First-principles data

compound; space group; system; theory; remark; result
Cu2 Mg1 Y1; No. 194; -; HISS; -; N(E) within ~0.2 eV of E_F 0.646 states/eV per atom
MoNi6In; P4/mmm; -; BEEF-vdW; -; N(E) within ~0.2 eV of E_F 0.952 states/eV per atom
rutile MoO2; No. 136; +1.2% shear strain between [110] and [001]; optB88-vdW; -; "N(E) within ~0.2 eV of E_F 0.434 states/eV per atom; electron spin polarization in an energy window around E_F 36.97 %; largest on-site spin moment 1.796 μ_B"
C40 VSi2; No. 180; -2.4% uniaxial strain along [11-20]; LDA; -; "N(E) within ~0.2 eV of E_F 0.591 states/eV per atom; strain energy E_s 9.164 meV/atom; uniaxial stress (+ tensile, − compressive) -10.02 GPa"
Bi2 In2 Sn1; No. 12; -; optB86b-vdW; doubtful; N(E) within ~0.2 eV of E_F 0.447 states/eV per atom
Hf1 Nb1 Sn1; No. 107; -; LDA; -; "N(E) within ~0.2 eV of E_F 0.862 states/eV per atom; ⟨v_F⟩ 2.656 10⁵ m/s"
Co3Si; Fm-3m; -; r2SCAN+rVV10; -; "N(E) within ~0.2 eV of E_F 0.694 states/eV per atom; ⟨v_F⟩ 3.607 10⁵ m/s; electron spin polarization in an energy window around E_F -52.17 %; largest on-site spin moment 1.739 μ_B"
Ga1 Mg1 Ru1; No. 47; -; WC; -; "N(E) within ~0.2 eV of E_F 0.588 states/eV per atom; ⟨v_F⟩ 4.548 10⁵ m/s"
B20 NiSi; No. 198; -2.4% uniaxial strain along [111]; TASK; -; N(E) within ~0.2 eV of E_F 0.280 states/eV per atom
Cu4 Ni1; No. 87; -1.2% biaxial strain in the (001) plane; r2SCAN; -; "N(E) within ~0.2 eV of E_F 0.405 states/eV per atom; strain energy E_s 1.596 meV/atom; avg. in-plane stress (+ = tension) -2.075 GPa"
TiNi2; Fd-3m; -1.6% uniaxial strain along [001]; HSE06; -; "N(E) within ~0.2 eV of E_F 0.544 states/eV per atom; strain energy E_s 2.306 meV/atom; uniaxial stress (+ tensile, − compressive) -3.800 GPa"
B1 Ni2; No. 140; +2% biaxial strain in the (001) plane; HSE06; -; "N(E) within ~0.2 eV of E_F 0.409 states/eV per atom; strain energy E_s 10.02 meV/atom; avg. in-plane stress (+ = tension) 8.744 GPa"
Nb1 Pt2 W1; No. 47; -; HSE06; -; "N(E) within ~0.2 eV of E_F 0.566 states/eV per atom; ⟨v_F⟩ 4.973 10⁵ m/s"
C2 N1 V1 Zr2; No. 139; on the lattice of Zr2TaC2N; BEEF-vdW; -; "N(E) within ~0.2 eV of E_F 0.541 states/eV per atom; electron spin polarization in an energy window around E_F 51.51 %; largest on-site spin moment 1.200 μ_B"
CdSn2ZnTe4; C2/m; -; r2SCAN; -; N(E) within ~0.2 eV of E_F 0.242 states/eV per atom
Au2 Ga2 Sc1 Sr1; No. 164; -; PBEsol; -; N(E) within ~0.2 eV of E_F 0.467 states/eV per atom